{"compound": "antipolar orthorhombic (Pbca) Hf0.5Zr0.5O2 with Mg on 6.25% of the cation sites and W on 6.25% of the cation sites", "system": "stress-free, one quasi-random Hf14Zr14Mg2W2O64 cell", "method": "HSE06 on r2SCAN+rVV10 geometries", "remark": "not checked against measurements", "theoretical energy band gap (counting any defect levels) [eV]": 3.99}